Computed values

HSE06 on r2SCAN+rVV10 geometries gives a free-standing (010) film of 6 cation layers cut from polar orthorhombic (Pca21) Hf0.5Zr0.5O2 (polar axis c, Hf and Zr in alternate planes, with 2 × (O added as a peroxide) on each face per 27 Å² cell) (remark: not checked against measurements) a surface energy (mean of both faces, relative to the crystal and free O2 at 0 K) of 2.1 J/m^2, a ΔE vs. bulk m-phase (P21/c) and free O$_{2}$ at 0 K of 656.9 meV per cation, a polymorph energy of the bulk from which the slab was cut, measured from the monoclinic (P21/c) bulk of 66.5 meV per cation, a ΔE$_{rxn}$ for bare film + O$_{2}$ → surface peroxide, per O added (negative if exothermic) of 0.255 eV, a magnitude of the vacuum-level step across the film of 0.01 eV and an ionisation energy change ΔIE from the bare film (bulk band-edge reference, two-face average) of 1.85 eV.

r2SCAN+rVV10 predicts that a free-standing (011) film of 5 cation layers cut from non-polar orthorhombic (Pbcn) HfO2 (indexed on a 4.9 × 5.7 × 5.2 Å cell, bare) (remark: not checked against measurements; it may have no barrier to the lower form; only metastable) has a surface energy (mean of both faces) of 2.1 J/m^2, a relative energy with the bulk monoclinic (P21/c) phase set to zero of 1133.8 meV per cation, a relative energy (vs. this slab's lowest-energy structure found) of 26 meV per cation and a magnitude of the vacuum-level step across the film of 0.01 eV.

r2SCAN+rVV10 predicts that an isolated slab with 8 metal-atom layers built from bulk P21/c ZrO$_{2}$ in the (011) orientation (3 H$_{2}$O adsorbed on each surface per 38 Å² cell) (remark: this method missed its lab check) has a surface energy (mean of both faces, relative to the crystal and free H2O at 0 K) of -0.2 J/m^2 and a ΔE$_{ads}$ per H$_{2}$O vs. the bare slab (exothermic if negative) of -1.573 eV.